First-principles data

PBEsol gives NiRu3Cu8 (P-3m1) an atomic volume of 11.9 A^3/atom.